With r²SCAN, we obtain for TiAuIn2 [P4/mmm, tetragonal] a minimum Au–In interatomic distance of 2.98 Å and a minimum Ti–In interatomic distance of 2.98 Å.

With r²SCAN, we obtain for CsV2TeO8 [P-3, trigonal] an absolute value of the nuclear quadrupole coupling constant of vanadium of 1.67 MHz, a position of the highest-frequency peak in the vanadium NQR spectrum of 0.358 MHz, a main component Vzz of the EFG tensor at Te of 0.41 ×10²¹ V/m² and a quadrupole asymmetry parameter for tellurium of 0.00.

Calculations on AgTeO3 [P21/m, monoclinic] with HSE06 yield a computed energy gap of 2.69 eV.

With r²SCAN, we obtain for Sc4Pt2Cu3 [P-3m1, trigonal] a CIE 1976 lightness of 78, a color coordinate a* of 3, a b* value of 16 and a C* value in CIELAB color space of 16.

With r2SCAN+U+rVV10, we obtain for Tl2VI2Br4 [Immm, orthorhombic] a magnitude of ms(V) with SOC of 1.14 μ_B.

With r2SCAN+rVV10, we obtain for Te (tellurium) [Pm-3m, cubic] an elastic modulus c11 of 102 GPa, an elastic modulus c12 of 35.2 GPa and an elastic modulus c44 of 1.7 GPa.

With r²SCAN, we obtain for SrRh4As12 [Im-3, cubic] (remark: metallic, and in good metals electrons carry most of the heat) an electronic thermal conductivity LσT at room temperature (Wiedemann–Franz) of 4.8 W/m·K, a Pugh ratio (K/G) of 1.77, a longitudinal speed of sound of 5.34 km s⁻¹, a shear sound velocity of 3.03 km s⁻¹, a vm of 3.37 km s⁻¹, a Debye temp. of 378 K and a glass limit of κ_lat of 0.90 W/m·K.

Calculations on Cu5AuGe2 [I4/mmm, tetragonal] with r²SCAN yield an enthalpy of formation of 0.09 eV atom⁻¹.

With r²SCAN, we obtain for ordered CoSb0.25As0.75 [Pm, monoclinic] a worst-axis ρ0λ of 22.6 ×10⁻¹⁶ Ω m² and a current spin polarisation P of 1 %.

With r²SCAN, we obtain for Zr2Ni12P7 [P-6, hexagonal] a reflectivity at 450 nm of 42 %, a reflectivity at 550 nm of 46 %, a reflectivity at 633 nm of 48 % and a reflectivity at 650 nm of 48 %.

Calculations on ZrSiS (zirconium silicon sulfide) [P4/nmm, tetragonal] with r²SCAN yield a wavelength of the reflectance dip of 390 nm and a reflectivity at the dip wavelength of 38 %.

With r2SCAN shifted to the HSE06 gap, we obtain for Li2MgNpSe4 [P2/m, monoclinic] a long-wavelength limit of the optical refractive index n∞ of 2.53, a high-frequency dielectric constant of 6.39, a RI at 589 nm of 2.86, a birefringence Δn at long wavelengths of 0.175, a birefringence at a wavelength of 589 nm of 0.254 and a direct optical absorption onset E_onset at 1 μm⁻¹ of 2.19 eV.

With r²SCAN, we obtain for Sc2ZnN [Cmcm, orthorhombic] a mean imaginary part of the interband dielectric function from 800 to 2500 nm of 25.

With r²SCAN, we obtain for Sr6RhAu3 [P21/c, monoclinic] a plasma frequency of 1.56 eV, a root-mean-square Fermi velocity of 2.62 ×10⁵ m/s, a ρλ of 56.8 ×10⁻¹⁶ Ω m², a lowest Drude plasma frequency of 1.33 eV, an ωp,max of 1.83 eV and a ρλ product along the best axis of 44.0 ×10⁻¹⁶ Ω m².

With r²SCAN, we obtain for La2Pd9Au [P4/mmm, tetragonal] a computed energy gap of 0.00 eV.

With r²SCAN, we obtain for Mg5Ni6Si [Immm, orthorhombic] a worst-axis ρ0λ of 10.9 ×10⁻¹⁶ Ω m².

With r2SCAN+U, we obtain for KMgUBr6 [P-31c, trigonal] a K 3p orbital occupancy per atom of 6.0, a centroid of the occupied K 3p PDOS (E_VBM = 0) of -14.08 eV, a U 6d orbital occupancy per atom of 1.7, a U 5f orbital occupancy per atom of 3.2, a centroid of the occupied U 5f PDOS (E_VBM = 0) of -0.06 eV and a Br 4p orbital occupancy per atom of 5.5.

With r2SCAN+U+rVV10, we obtain for Cs2NaWCl6 [Fm-3m, cubic] an enthalpy of formation of -1.86 eV atom⁻¹.

With r²SCAN, we obtain for Ta2V3Ge [P63/mmc, hexagonal] a plasma frequency of 3.14 eV, a root-mean-square Fermi velocity of 2.25 ×10⁵ m/s, a ρλ of 12.4 ×10⁻¹⁶ Ω m², a lowest Drude plasma frequency of 2.84 eV, an ωp,max of 3.66 eV and a ρλ product along the best axis of 9.39 ×10⁻¹⁶ Ω m².

With r²SCAN, we obtain for SrCu6Sn2 [P4/mmm, tetragonal] a worst-axis ρ0λ of 17.8 ×10⁻¹⁶ Ω m².

Calculations on NbI3 (niobium(III) iodide) [C2/m, monoclinic] with r2SCAN+rVV10 yield a VB1–VB2 splitting in the spin channel of the VBM of 0.00 eV.

With r²SCAN, we obtain for Fe5B2 [Cmmm, orthorhombic] an unscreened Drude ħω_p of 4.16 eV, a minimum unscreened plasma energy over polarizations of 3.52 eV, an energy of the lowest plasmon mode of 22.96 eV, an absorptance averaged over the solar spectrum in the opaque limit of 41 %, a T_lum (film thickness 10 nm) of 20 % and a width of the photon-energy range with hyperbolic dispersion of 0.00 eV.

With r²SCAN, we obtain for Sc2Cu2P3 [C2/m, monoclinic] a DOS at EF of 0.083 per eV per atom.

With r²SCAN, we obtain for MgCdSi2P4 [I-4, tetragonal] an electron effective mass in the ab plane of 0.34 m_e and an electron effective mass along c of 0.59 m_e.